First-principles data

- PtCoSi (#216), at the lattice parameters of PtPdSi: DFT-LDA density of states within about 0.2 eV of the Fermi level 0.650 states/eV per atom, mean Fermi velocity 4.632 10⁵ m/s, largest spin moment on one atom 0.000 μB
- CuAl2-type AgIn2: r2SCAN meta-GGA density 8.323 g/cm³, mean distance from In to its 15 nearest neighbours 3.374 Å
- VGeO4 (#82), -1% axial strain in the [001] direction: MS-PBEl net moment 0.17 μB/atom
- Rb2TaSBr5 (#107): rev-vdW-DF2 (remark: without LO-TO splitting) top optical phonon 465 cm-1
- KAg2PSe4 (#121): DFT (PBEsol) volume 25.2 Å³/atom
- hexagonal close-packed ruthenium metal, +3% axial strain in the [11-20] direction: r2SCAN meta-GGA mean transverse strain -0.686 %
- LaSc2InN4 (I4/mmm): DFT (PBEsol) (remark: doubtful: the cell is unstable against strain in DFT) elastic constant C11 230.2 GPa, elastic constant C12 110.2 GPa, elastic constant C13 127.6 GPa, elastic constant C33 318.6 GPa, elastic constant C44 -25.43 GPa
- SrBi2O6 (#162), +4.5% biaxial strain parallel to (10-10): DFT (PBEsol) computed smallest direct gap 1.407 eV
- W2RuPt (I4/mmm): vdW-DF3-opt1 energy of formation -0.18 eV/atom
- Cd4ZnSTe4 (#160), -1% biaxial strain parallel to (11-20): HSE06 hybrid DFT strain normal to the (11-20) plane 0.894 %
- LaHfCu2 (#123): r²SCAN+SOC density of states within about 0.2 eV of the Fermi level 0.954 states/eV per atom, mean Fermi velocity 3.629 10⁵ m/s
- Cd6TiO8 (#225): DFT (PBEsol) Poisson's ratio (Hill average) 0.351, longitudinal speed of sound in a polycrystal 5.215 km/s, transverse speed of sound in a polycrystal 2.500 km/s, elastic Debye temperature 352.2 K
- Ga2AlPSb2 (#44): r2SCAN meta-GGA volume 25.8 Å³/atom
- AgTlGeBr6 (#149): BLYP energy of formation -0.64 eV/atom
- PtCd2In (#123): DFT (PBEsol) density 11.95 g/cm³, mean distance to the nearest neighbour 2.919 Å, lattice constant a 4.129 Å, lattice constant c 4.358 Å, mean distance from the Cd site to its 12 nearest neighbours 2.974 Å
- Pd2CuSn4 (#166), (10-10)-plane biaxial strain: +1.6%, cell clamped out of plane: MACE-MPA-0 (machine-learned potential) energy relative to the unstrained cell 5.003 meV/atom, mean in-plane stress, positive in tension 2.222 GPa
- ordered ScAl0.25Ga0.75 (#8): r2SCAN meta-GGA shortest distance from Al to its first shell of neighbours 2.592 Å, longest distance from Al to its first shell of neighbours 3.024 Å
- MgYAlSn2 (#156), at the lattice parameters of MgYAlGe2: r2SCAN meta-GGA computed band gap 0.00 eV
- In5As3SO2 (#25): MACE-MPA-0+D3(BJ) (machine-learned potential) volume 26.1 Å³/atom
- Cs2PbBr2At2 (#139), at 1.5 GPa: r2SCAN meta-GGA lowest optical phonon at the zone centre (negative if imaginary) 21.92 cm⁻¹, mean electronic relative permittivity 4.141
- Mg3Hf2TiIr3Al3 (Imm2): DFT (PBEsol) (remark: without LO-TO splitting) top optical phonon 385 cm-1
- half-Heusler ZrCoAs, -2.4% biaxial strain parallel to (001): DFT (PBEsol) volume 15.5 Å³/atom
- PdGaAl (#216): vdW-DF3-opt2 volume 17.3 Å³/atom
- Li2TlSbO4 (#121): GAM (remark: without LO-TO splitting) top optical phonon 696 cm-1
- Y2MoO6 (I-42m): TM mean electron mass 2.66 m_e
- magnesium carbodiimide (#166), -0.5% axial strain in the [0001] direction: CHGNet 0.3.0 (machine-learned potential) volume 11.3 Å³/atom
- 1T-TiSe2 (P-3m1), -2.4% uniaxial strain along [1-100]: r²SCAN+D3(BJ) density of states within about 0.2 eV of the Fermi level 0.239 states/eV per atom, mean Fermi velocity 3.654 10⁵ m/s, energy relative to the unstrained cell 4.738 meV/atom, uniaxial stress, positive in tension -2.842 GPa
- Cs2Bi2O5 (P1): MACE-MPA-0+D3(BJ) (machine-learned potential) (remark: without LO-TO splitting) top optical phonon 542 cm-1
- TiIrGe (#187), -1.5% axial strain in the [0001] direction: PBEsol+DMFT largest lasting moment of a d shell in the paramagnet 0.180 μB, largest instantaneous moment of a d shell 1.615 μB, mass enhancement of the quasiparticles 1.153
- Cd2HgZnTe3S (#25): DFT (PBEsol) elastic Debye temperature 174.3 K
- CuNiGe3O8 (#8): PBEsol+SOC net moment 0.23 μB/atom
- InSc2Al2N5 (#44): HSE06 hybrid DFT energy of formation -1.22 eV/atom